| crystal | symmetry | theory | remark | mixing energy relative to Al3InSb4 and InGa3Sb4 in the P-43m structure [meV per atom] |
|---|---|---|---|---|
| aluminum indium gallium antimonide Al2InGaSb4 | P-42m | DFT-LDA | doubtful: it includes the strain energy of another functional's geometry | 3.132 |